Calculated properties

scheelite-type VYO₄ (I4₁/a, no. 88), Te substitutional on Y (Te_{Y}), substitution level 1/4; r2SCAN; ΔE_sub 9.63 eV
Os₄YLa (F4̄3m, no. 216), Zr substitutional on Y (ZrY), substitution level 1/4; HSE06; ΔE_sub 0.04 eV
ordered LiTa₀.₅Nb₀.₅O₃ (Pmm2, no. 25), P substitutional on O (PO) (next to 1 Nb), substitution level 1/18; PBEsol; ΔE_sub 6.22 eV
open-framework Si (Si24), substitutional Co atom (CoSi) (site 1 of 3), substitution level 1/60; SevenNet-0 (machine-learned potential); ΔE_sub 0.27 eV